DFT results

## Mg–Sb pair (neutral atoms, isolated), pair energy minus the sum of the isolated-atom energies, lowest state found
scalar-relativistic MP2 results
remark: not checked against measurements
interaction energy (0.2 Å apart): 10868.0 eV
interaction energy (0.25 Å apart): 6696.5 eV
interaction energy (0.3 Å apart): 4448.9 eV
interaction energy (0.35 Å apart): 3105.4 eV
interaction energy (0.45 Å apart): 1586.8 eV
interaction energy (0.5 Å apart): 1169.6 eV

## InGaZnO<sub>4</sub> (amorphous, quench rate = 3 K/ps), O atom (bonded to 2 Ga and 1 Zn; 3.19 Å from the defect) at an O vacancy (charge 0; the missing O was bonded to 1 In, 1 Ga and 2 Zn; nearest metals Ga at 1.6 Å, Zn at 1.9 Å, Zn at 2.5 Å, In at 2.5 Å and Ga at 3.5 Å)
r2SCAN results
remark: such values missed their lab check; a learned potential made the glass
quadrupole coupling C_Q of ¹⁷O: 4.14 MHz
field-gradient asymmetry η: 0.45

## monoclinic ZrO2 [P21/c], F on O's site, on the 4e site with 3 Zr + 1 O neighbours at a mean 2.21 Å
r2SCAN with HSE06 band edges + a polaron self-interaction correction results
remark: this method missed its lab check on levels
zero phonon line (hole capture at charge 0): 4.80 eV
relaxation energy (hole capture at charge 0): 0.70 eV
mean phonon energy (hole capture at charge 0): 69 meV
lower bound on the Huang Rhys factor (hole capture at charge 0): 10.1
classical barrier to nonradiative capture (hole capture at charge 0): 6.01 eV
emission width at 300 K (hole capture at charge 0): 0.56 eV

## SiH<sub>2</sub>Cl<sub>2</sub> on clean Ti(0001), coverage 0.84 per nm², reacted: split into SiH (on Ti), H (on Ti) and 2 × Cl (on Ti), 1 Si-H and 2 Si-Cl bonds opened
rev-vdW-DF2 results
remark: the program warned about an electronic state
shortest bond from adsorbate Si to surface Ti: 2.51 Å

## amorphous Si<sub>3</sub>N<sub>4</sub> with 4.3×10¹⁴ cm⁻² NH<sub>2</sub> and 4.3×10¹⁴ cm⁻² NH, reaction [C7H5O2]* + MoO2Cl2 → Cl* + [C7H5O2]MoO2Cl at a full inhibitor layer of benzoic acid (bound by PhCOOH + NH2* → C7H5O2* + NH3; 4.3 per nm²), less one molecule per cell,, cell footprint 1.16 nm², gas pressure set to 10 Pa
transition-state theory on HSE06-D3(BJ)//r2SCAN+rVV10 results
remark: not checked against measurements; from a constrained structure, not a true saddle; its edge-sharing tetrahedra may be unusually reactive; one patch of a glass that a learned potential made; the slab has a lower form; the true top may be higher; with estimated vibrations
log10 of the rate constant of the reaction from the adsorbed state in s⁻¹ (400 °C): 1.7

## O<sub>2</sub>⁺ + SiH<sub>3</sub> + 2e⁻ channel in electron ionization of gas-phase SiH<sub>3</sub>OO, parent molecule: silylperoxyl radical
PBE0-D3(BJ)//ωB97X-D3(BJ) results
remark: not checked against measurements
thermochemical threshold energy at 0 K: 14.25 eV

## Cl-covered Ir(111) at a coverage of 11.8 Cl atoms/nm², starting from the clean surface, removal of one surface atom as IrCl2(g), 0.76 nm² slab cell
rev-vdW-DF2//r2SCAN+rVV10 results
remark: not checked against measurements; a rebuilt layer, which a real surface needn't reach; an upper bound
removal energy (at the easiest site found, with any ligands taken from the surface): 3.24 eV

## 180° (100) domain wall of tetragonal PbTi<sub>0.750</sub>Zr<sub>0.250</sub>O<sub>3</sub>, one randomly generated configuration with 180 sites
r2SCAN+rVV10 results
lattice constant a (of a single domain): 3.945 Å
lattice constant c (of a single domain): 4.180 Å